Simulation summary

Calculations on Bi1 Sb1 Se2 Te1 [C2/m, No. 12] with PBE+D3(BJ) yield an average layer spacing d_avg of 9.600 Å.